Simulation summary

| formula | symmetry | system | method | electron work function [eV] |
|---|---|---|---|---|
| LaNi2Si2(103) surface | I4/mmm, tetragonal | without spin polarization | r2SCAN meta-GGA | 3.6 |
| FeCo(100) surface | Fd-3m, cubic | - | r2SCAN meta-GGA | 3.8 |